Simulation summary

[r2SCAN+rVV10] bare alpha-Al2O3 (0001), surface O atom (bonded to 2 Al, and to Mo of the adsorbate; 0.4 Å above the adsorbate-free surface's top heavy atom) beside reacted MoF6 (split into F4Mo (on Al and O) and 2 × F (on Al)), adsorbed at a surface density of 0.73 × 10¹⁴ per cm² (remark: other products may be lower): shortest O–Al bond = 2.03 Å, length of the longest oxygen–aluminum bond = 2.18 Å, d(O–Mo_ads) = 1.83 Å
[r2SCAN+rVV10] rutile TiO2, (110) film strained 25% of the way to the lattice of IrO2, space group P42/mnm (remark: not checked against measurements; its symmetry isn't settled; one mode may be slightly unstable): average distance from Ti to its bonded neighbors = 1.961 Å, d_min of Ti bonds = 1.959 Å, effective coordination number of Ti = 6, greatest distance of any Ti atom from its ideal site = 0.00 Å, greatest distance of any O atom from its ideal site = 0.00 Å
[r2SCAN+rVV10] β-Si3N4(0001) terminated with 6.0 NH2 and 6.0 NH groups per nm², reaction Hf-N-H* + SiH2Cl2 → Hf-N-SiH2Cl* + HCl (next cycle's ligand exchange; following N-H* + HfCl4 → N-HfCl3* + HCl and then N-HfCl3* + NH3 → N-HfCl2(NH2)* + HCl and then N-HfCl2(NH2)* + NH3 → N-HfCl(NH2)2* + HCl and then N-HfCl(NH2)2* + NH3 → N-Hf(NH2)3* + HCl; the grafted Hf is bonded to one N and two NH2 of the surface), A = 1.50 nm² per surface cell: change in the pre-reaction adsorption energy on including ZPE = 0.07 eV
[PBEsol ΔSCF on r2SCAN+rVV10 geometries] adsorbate-free Cu (111) facet, O atom (bonded to C; O-C 1.15 Å) of intact adsorbed tricarbonyl(1,3-cyclohexadiene)ruthenium, adsorbed at a surface density of 1.14 × 10¹⁴ per cm² (remark: its lab check passed, but had no case like this; at best metastable, as a reacted form is lower): BE(O 1s) relative to the Fermi edge with single-line experimental calibration = 533.04 eV
[rev-vdW-DF2//r2SCAN+rVV10] hydroxylated wurtzite ZnO(0001) bearing 5.6 μ-OH per nm², after Br replaced 0.9 OH per nm², reaction OH(surface) + 1/2 Br2(g) → Br(surface) + 1/2 O2(g) + 1/2 H2(g), surface area of 1.08 nm² per cell (remark: not checked against measurements; a rebuilt layer, which a real surface needn't reach; the polar slab has an unscreened field): mean energy of reaction for building up this coverage from zero = 0.62 eV
[vdW-DF2] GeH4 on the bare platinum (111) surface, coverage 0.94 per nm², reacted: split into GeH (on Pt) and 3 × H (on Pt), 3 Ge-H bonds opened: d_min(Ge_ads-Pt_surf) = 2.45 Å
[DFT-LDA] tetragonal (P42/nmc) HfO2 with Sc on 6.25% of the cation sites and compensating vacancies on 1.56% of the O sites, clamped to the polar phase's (111) plane at 0% biaxial strain, in its own lowest orientation, one quasi-random Hf30Sc2O63 cell (remark: the same calculation in r2SCAN+rVV10 missed its lab check; the tetragonal cell is distorted, and is tetragonal only on average): mean static relative permittivity at constant strain = 27.5, clamped static out-of-plane κ for a fourfold axis about 55° to the film normal = 25.7, smallest principal component of the clamped static dielectric tensor = 21.4, intermediate principal low-frequency dielectric constant at constant strain, ionic plus electronic = 26.5, highest principal static k value at fixed strain = 34.7
[r2SCAN+rVV10] Al0.75Sc0.25N in the NaCl (B1) structure with 12.5% silicon on the metal sites and compensating metal vacancies on 4.17% of them, no applied stress, one SQS realization with cell contents Al28Sc12Si6N48 (remark: not checked against measurements): lattice parameter a = 4.158 Å
[GGA-PBEsol] wurtzite AlN alloyed with Ca and Si at 8.33% and 8.33% of the cation sites, respectively, (0001) film, +1% epitaxial strain, one Al40Ca4Si4N48 SQS supercell, single-domain state (remark: the same calculation in r2SCAN+rVV10 missed its lab check): effective piezoelectric coefficient d33,f of a clamped film along the film normal = 6.35 pm/V
[r²SCAN] Sc-doped monoclinic HfO2 (P21/c) with Sc on 12.5% of cation sites and charge-compensating vacancies on 3.12% of O sites, on a (001) polar-phase template at +2% epitaxial strain, in its own energetically favored orientation, one Hf28Sc4O62 quasirandom configuration (remark: not checked against measurements): shortest pseudocubic lattice parameter = 5.136 Å, length of the middle pseudocubic axis = 5.141 Å, longest cell edge in the pseudocubic setting = 5.325 Å
[r²SCAN] amorphous In-Ga-Zn oxide (In:Ga:Zn = 1:4:1), O atom (bonded to 3 Ga; 3.18 Å from the defect) at interstitial H (charge -1; as H on metal; nearest metals Ga at 1.6 Å, Ga at 2.5 Å, In at 2.7 Å, Ga at 2.9 Å and Ga at 3.4 Å) (remark: such values missed their lab check; a learned potential made the glass; usually not the lowest form at this charge): ¹⁷O quadrupole coupling constant (C_Q) = 5.40 MHz, asymmetry parameter of the nuclear quadrupole interaction = 0.42
[HSE06 on r2SCAN+rVV10 geometries] wurtzite GaN alloyed with Nd at 8.33% of the cation sites, zero stress, single Ga44Nd4N48 SQS, homogeneous polarization switching via the nonpolar h-BN-like phase (remark: 4f levels left out): calculated energy gap (at the transition state) = 2.46 eV
[PBEsol + spin-orbit coupling + Landauer transport] (0 1 -1)/(1 5 -6) asymmetric tilt grain boundary with a 8.9° misorientation about [111] in fcc Ir (remark: the same calculation in r2SCAN missed its lab check; may not be converged): RA = 0.317 fΩ m², R̄ (incident from (0 1 -1) grain) = 37.4 %, R̄ (incident from (1 5 -6) grain) = 38.4 %, areal Landauer conductance = 1.196 ×10¹⁵ S/m²
[r2SCAN+rVV10] Mg-doped rocksalt Al0.67Sc0.33N with 12.5% cation substitution and charge-compensating vacancies on 4.17% of the nitrogen sites, no applied stress, one SQS realization with cell contents Al26Sc16Mg6N46 (remark: this method missed its lab check): ΔE relative to wurtzite = 3.4 meV per formula unit
[r2SCAN+rVV10//rev-vdW-DF2] the reaction MoCl5* + Si* → MoCl4* + SiCl* on Mo(110) (remark: this method puts whole depositions too far uphill): reaction energy at infinite separation of the adsorbed species = -0.42 eV
[LC-ωPBE-D3(BJ)/SMD//B3LYP-D4] Si nitride Si-N bond cleavage by H3PO4 + H3O⁺ (Si(NH2)2(OH)-NHSiH3 cluster, water as solvent), 3 more waters included explicitly, 1 mol dm⁻³ etchant with its components already associated, proceeds associatively (remark: this method missed its lab check; no saddle was found, so a constrained structure stands in for it): Gibbs free energy change at 25 °C on going from the separated reactants to transition state 4 (breaking of the Si-N bond) = -50.8 kJ mol⁻¹
[DD-RSH-CAM] wurtzite AlN, Ti(i): shortest Ti–N bond length, q = +4 = 1.80 Å, shortest Ti–N bond length, q = +3 = 1.84 Å, shortest Ti–N bond length, q = +2 = 2.02 Å, shortest Ti–N bond length, q = +1 = 2.12 Å, shortest Ti–N bond length, q = 0 = 2.14 Å
[GGA-PBEsol] Σ5 (001) twist grain boundary in diamond-cubic C (remark: not checked against measurements): work of separation, W_sep = 8.17 J m⁻²
[r²SCAN] amorphous In-Ga-O with In:Ga = 1:1, O atom (bonded to 1 In and 2 Ga; 2.92 Å from the defect) at an O vacancy (charge +2; the missing O was bonded to 1 In and 2 Ga; nearest metals Ga at 1.9 Å, In at 2.5 Å, Ga at 2.7 Å, In at 3.4 Å and Ga at 3.5 Å) (remark: not checked against measurements; a learned potential made the glass; includes a lasting rearrangement of the glass; without the cell's charged background, about 0.2 eV higher per unit of positive charge; with the core hole its sign may differ): initial-state O 1s binding energy relative to the average for oxygen in the defect-free film = 0.07 eV, defect-induced initial-state shift in the O 1s binding energy of the same atom = 0.12 eV
[DFT-LDA] tetragonal (P42/nmc) Hf0.5Zr0.5O2, clamped to the polar phase's (111) plane at +1% biaxial strain, in its own lowest orientation, one quasi-random Hf16Zr16O64 cell (remark: not checked against measurements): tr(ε∞)/3 = 5.38
[r²SCAN] LuNiGa (Pnma), lattice constants ordered as b < a < c: lattice parameter a = 6.665 Å, lattice parameter b = 4.204 Å, length of lattice vector c = 7.188 Å
[r²SCAN] amorphous In-Ga-Zn oxide (In:Ga:Zn = 1:3:6), O atom (neighbours Zn at 1.82 Å (which has 4 O), Zn at 1.89 Å (4 O), Zn at 1.91 Å (4 O); 2.63 Å from the defect) at an O vacancy (charge +2; the missing O was bonded to 1 Ga and 2 Zn; nearest metals Zn at 1.9 Å, Ga at 2.4 Å, Zn at 2.5 Å, Ga at 2.8 Å and Zn at 3.6 Å) (remark: such values missed their lab check; a learned potential made the glass): ¹⁷O quadrupole coupling constant (C_Q) = 4.61 MHz, asymmetry parameter of the nuclear quadrupole interaction = 0.12
[HSE06 on r2SCAN geometries] amorphous In-Ga-O with In:Ga = 1:2, O atom (bonded to 2 In and 1 Ga at 1.86 to 2.15 Å), quenched sample no. 2, free of defects (remark: such values missed their lab check; a learned potential made the glass): ¹⁷O quadrupole coupling constant (C_Q) = 4.43 MHz
[r2SCAN ΔSCF on r2SCAN+rVV10 geometries] clean Cu2O(111) surface, Hf atom (in Cl3Hf; bonded to 3 Cl, and to 2 O of the surface) of the adsorbed product of the step HfCl4 → HfCl3* + Cl*, adsorbed at a surface density of 0.81 × 10¹⁴ per cm² (remark: not checked against measurements; another termination may be more stable; the surface is metastable, as it has a lower form; the product may have lower forms; less sure for a transition metal in a compound): initial-state component of the Hf 4f7/2 binding energy shift with respect to Hf coordinated by 4 Cl atoms in gaseous HfCl4 = -0.75 eV
[r²SCAN] W (Im-3m), Br–vacancy complex, nearest neighbors of Br: 14 W: shortest Br-W interatomic distance = 2.77 Å, d(Br–V_W) with the vacancy at the nearest ideal W site = 0.00 Å
[rev-vdW-DF2] Ti in place of one Pd atom in the top plane of the Pd(111) surface (remark: this method missed its lab check on pure metals): substitutional formation energy E_form (Ti supplied by solid titanium, Pd removed to solid palladium) = -2.79 eV, ΔE_seg (this site minus the equivalent site at 4.5 Å depth) = 0.58 eV
[harmonic transition-state theory on rev-vdW-DF2] reaction Ta((CH3)3CN)(CH3NCH2)(N(CH3)2)2* → Ta((CH3)3CN)(N(CH3)2)2* + CH3NCH2* on N-terminated ε-TaN(10-11) (remark: this method missed its lab check on barriers): log10 of the forward rate coefficient in s⁻¹ at 200 °C = 10.2, log10 of the forward rate coefficient in s⁻¹ at 300 °C = 10.7, log10 of the forward rate coefficient in s⁻¹ at 400 °C = 11.0, log10 of the reverse reaction rate per site in s⁻¹ at unit coverages and 300 °C = -8.7
[r2SCAN + T-matrix and Boltzmann transport] α-Ga2O3 (R-3c), As(O), [defect] = 1×10²⁰ cm⁻³, q = -1, ignoring scattering from mobile carriers (remark: this method missed its lab check on dopants that give free carriers; the defect's scattering is probably a little low): mean phonon scattering rate at 1.5 THz due solely to defect-induced IFC changes = 19 ns⁻¹, mean phonon scattering rate at 2 THz due solely to defect-induced IFC changes = 160 ns⁻¹, mean phonon scattering rate at 3 THz due solely to defect-induced IFC changes = 190 ns⁻¹, mean phonon scattering rate at 4 THz due solely to defect-induced IFC changes = 150 ns⁻¹, mean phonon scattering rate at 6 THz due solely to defect-induced IFC changes = 140 ns⁻¹, mean phonon scattering rate at 8 THz due solely to defect-induced IFC changes = 180 ns⁻¹
[CCSD(T)//ωB97X-D3(BJ)] gas-phase dissociative electron attachment e⁻ + SiMe(OH)3 → SiMe(OH)2 + OH⁻ (remark: not checked against measurements): 0 K thermochemical limit for the reaction = 4.08 eV
[r2SCAN + Boltzmann transport with electron-phonon scattering] TiNi2Cu (Pmmn), axes a < c < b (remark: this method missed its lab check): phonon-limited electrical resistivity along a at 295 K = 10.3 μΩ-cm, phonon-limited electrical resistivity along b at 295 K = 12.4 μΩ-cm, electron-phonon resistivity at 295 K along [001] = 27.8 μΩ-cm, electron-phonon resistivity ρe-ph at 295 K (inverse of the orientationally averaged conductivity) = 14.0 μΩ-cm, carrier mean free path of the electrons at 295 K, as the ρλ product over the electron-phonon resistivity = 8.26 nm
[ωB97M-V//ωB97X-D3(BJ)] reaction GaF2(NH2)⁺(g) → GaF(NH2)⁺(g) + F(g) (remark: not checked against measurements): dissociation energy (T = 0 K) = 2.91 eV
[r2SCAN+rVV10] Ge(100)-2×1 with the dangling bond of every dimer atom saturated by one H, etch step (*Ge)GeF3 + HF(g) + H2O(g) → *GeH + GeF4(g) + H2O(g) (HF breaking the last Ge-Ge back bond, with H2O as the proton's relay; once the site has reacted with 2 HF), simulation cell of 1.28 nm²: lower-bound value of the transition structure's imaginary frequency = 1050 1/cm